Simulation summary

With DFT (r2SCAN), we obtain for the (110) surface of Ir3CuAl4 (P4/mmm) (10.5 Å film) (remark: doubtful) a mean density of states in a window of roughly ±0.2 eV centred on E$_F$ of 0.349 states/eV per atom.
Calculations on Cr2Te2BrI (Pmm2) with HSE06+D3(BJ) yield a mean density of states in a window of roughly ±0.2 eV centred on E$_F$ of 0.101 states/eV per atom, a spin polarization near the Fermi level of 70.57 % and a largest local magnetic moment (spin contribution) of 3.325 μ_B.
Calculations on the (311) surface of γ′-TaCo$_3$ (5.4 Å film) with DFT (r2SCAN) yield a mean density of states in a window of roughly ±0.2 eV centred on E$_F$ of 0.857 states/eV per atom, a spin polarization near the Fermi level of -58.29 % and a largest local magnetic moment (spin contribution) of 1.674 μ_B.
With DFT (PBEsol), we obtain for the (001) surface of MnAu$_5$Cu$_6$ (Immm, orthorhombic) (11.8 Å film) a mean density of states in a window of roughly ±0.2 eV centred on E$_F$ of 0.419 states/eV per atom, a spin polarization near the Fermi level of -6.37 % and a largest local magnetic moment (spin contribution) of 3.788 μ_B.
With r2SCAN+D3(BJ), we obtain for Ba$_2$LaRhO$_6$ (Fm$\bar{3}$m, cubic) a mean density of states in a window of roughly ±0.2 eV centred on E$_F$ of 0.385 states/eV per atom, a spin polarization near the Fermi level of -100 % and a largest local magnetic moment (spin contribution) of 1.060 μ_B.
Calculations on the (100) surface of BaAu2InBi (I-4m2) (9.4 Å film) with DFT (PBEsol) yield a mean density of states in a window of roughly ±0.2 eV centred on E$_F$ of 0.493 states/eV per atom.
Calculations on the (10$\bar{1}$0) surface of Zr$_3$NiCu$_2$Al$_3$ (P$\bar{6}$2m, hexagonal) (5.6 Å film) with hybrid DFT (HSE06) yield a mean density of states in a window of roughly ±0.2 eV centred on E$_F$ of 0.623 states/eV per atom.
With r2SCAN+SOC, we obtain for the (001) surface of MgRh$_4$Se$_8$ (F$\bar{4}$3m, cubic) (15.6 Å film) a mean density of states in a window of roughly ±0.2 eV centred on E$_F$ of 0.568 states/eV per atom.
With DFT (r2SCAN), we obtain for the (010) surface of ordered InP$_{0.4}$Sb$_{0.6}$ (Immm, orthorhombic) (11.5 Å film) a mean density of states in a window of roughly ±0.2 eV centred on E$_F$ of 0.331 states/eV per atom.
With DFT (PBEsol), we obtain for CsK2Au2 (Cmc21) a mean density of states in a window of roughly ±0.2 eV centred on E$_F$ of 0.483 states/eV per atom, a G$_H$ of 4.64 GPa, an E$_{Hill}$ of 12.36 GPa, a Poisson's ratio ν$_H$ in the Hill approximation of 0.331, a longitudinal wave speed c$_L$ in a polycrystal of 1.879 km/s and a polycrystalline transverse sound velocity of 0.944 km/s.
With SG4, we obtain for the (010) surface of V5Ru6Zn (Cmmm) (18.9 Å film) a mean density of states in a window of roughly ±0.2 eV centred on E$_F$ of 0.930 states/eV per atom.
With DFT (r2SCAN), we obtain for the (100) surface of RhAl$_8$ (I4/mmm, tetragonal) (8.4 Å film) a mean density of states in a window of roughly ±0.2 eV centred on E$_F$ of 0.360 states/eV per atom.
With AM05, we obtain for Ni$_3$AuZn$_2$ (P4/mmm, tetragonal) a mean density of states in a window of roughly ±0.2 eV centred on E$_F$ of 0.446 states/eV per atom.
Calculations on the (111) surface of VCr (Fd-3m) (16.6 Å film) with MS-B86bl yield a mean density of states in a window of roughly ±0.2 eV centred on E$_F$ of 0.909 states/eV per atom.
Calculations on the (11$\bar{2}$0) surface of Hf$_2$InC (hafnium indium carbide) (R3m, rhombohedral) (9.8 Å film) with DFT (r2SCAN) yield a mean density of states in a window of roughly ±0.2 eV centred on E$_F$ of 0.645 states/eV per atom.
Calculations on the (101) surface of MoNi4 (I4/m) (11.9 Å film) with DFT (r2SCAN) yield a mean density of states in a window of roughly ±0.2 eV centred on E$_F$ of 0.963 states/eV per atom.
With DFT (PBEsol), we obtain for the (10-11) surface of Hf10Ga6C (P-31m) (8.7 Å film) a mean density of states in a window of roughly ±0.2 eV centred on E$_F$ of 0.929 states/eV per atom.
With DFT (PBEsol), we obtain for the (101) surface of ordered LaGa$_{0.8}$Al$_{0.2}$ (P4/mmm, tetragonal) (7.3 Å film) a mean density of states in a window of roughly ±0.2 eV centred on E$_F$ of 0.939 states/eV per atom.
Calculations on InAl$_2$NAs$_2$ (Cm, monoclinic) with DFT-LDA yield a mean density of states in a window of roughly ±0.2 eV centred on E$_F$ of 0.073 states/eV per atom.
With DFT (r2SCAN), we obtain for a film, in (11$\bar{2}$0) orientation, of SrRh$_2$Zn (about 11 Å thick (on the ordered crystal's own axes), with Ru for the outermost Rh) a mean density of states in a window of roughly ±0.2 eV centred on E$_F$ of 0.982 states/eV per atom.
Calculations on Fe$_6$Co (R$\bar{3}$m, rhombohedral) with PBEsol+SOC yield a mean density of states in a window of roughly ±0.2 eV centred on E$_F$ of 0.850 states/eV per atom, a largest local magnetic moment (spin contribution) of 2.438 μ_B and a largest absolute orbital contribution to an atom's magnetic moment of 0.073 μ_B.
Calculations on the (110) surface of Hf$_2$MnRh (P4/mmm, tetragonal) (4.5 Å film) with optB88-vdW yield a mean density of states in a window of roughly ±0.2 eV centred on E$_F$ of 1.011 states/eV per atom, a spin polarization near the Fermi level of -39.98 % and a largest local magnetic moment (spin contribution) of 2.145 μ_B.
With hybrid DFT (HSE06), we obtain for the (100) surface of Ag$_2$Cu$_5$ (I4/mmm, tetragonal) (4.1 Å film) a mean density of states in a window of roughly ±0.2 eV centred on E$_F$ of 0.243 states/eV per atom.
Calculations on tetragonal Ni2 P2 Tb1 (I4/mmm, No. 139) with hybrid DFT (HSE06) yield a mean density of states in a window of roughly ±0.2 eV centred on E$_F$ of 0.208 states/eV per atom, a spin polarization near the Fermi level of 4.05 % and a largest local magnetic moment (spin contribution) of 6.048 μ_B.
Calculations on the (101) surface of delta′-dititanium nitride (14.9 Å film) with r2SCAN+rVV10 yield a mean density of states in a window of roughly ±0.2 eV centred on E$_F$ of 0.643 states/eV per atom.
With r2SCAN+SOC, we obtain for the (0001) surface of Ba$_3$Sr$_3$Ca (P6$_3$/m, hexagonal) (10.3 Å film) a mean density of states in a window of roughly ±0.2 eV centred on E$_F$ of 1.641 states/eV per atom.
With HISS, we obtain for the (110) surface of Ag$_5$Cu (P4/mmm, tetragonal) (6.0 Å film) (remark: doubtful) a mean density of states in a window of roughly ±0.2 eV centred on E$_F$ of 0.292 states/eV per atom.
Calculations on the (110) surface of CoGaGe (F$\bar{4}$3m, cubic) (7.9 Å film) with DFT-LDA yield a mean density of states in a window of roughly ±0.2 eV centred on E$_F$ of 0.740 states/eV per atom.
Calculations on the (110) surface of Ta$_3$Mo$_2$ (I4/mmm, tetragonal) (6.8 Å film) with DFT (r2SCAN) yield a mean density of states in a window of roughly ±0.2 eV centred on E$_F$ of 0.871 states/eV per atom.
With r2SCAN+D3(BJ)+SOC, we obtain for AuAg4In (Cmmm) a mean density of states in a window of roughly ±0.2 eV centred on E$_F$ of 0.281 states/eV per atom.
Calculations on the (010) surface of Zr$_2$AlSi$_2$ (C2/c, monoclinic) (7.8 Å film) with DFT (r2SCAN) yield a mean density of states in a window of roughly ±0.2 eV centred on E$_F$ of 0.476 states/eV per atom.
Calculations on the (10$\bar{1}$0) surface of LaCu$_3$Ge$_2$ (P6$_3$/mmc, hexagonal) (3.5 Å film) with DFT (PBEsol) (remark: doubtful) yield a mean density of states in a window of roughly ±0.2 eV centred on E$_F$ of 0.485 states/eV per atom.